{"formula": "alpha-quartz SiO2", "case": "Zn-for-Si substitution (Zn_{Si}), net spin 1 μB at charge -1 and 0 μB at charge -2", "xc": "DFT-HSE06", "remark": "such barriers missed their lab check, and real ones can be far lower", "Marcus capture barrier (hole capture at charge -2) [eV]": 1.69}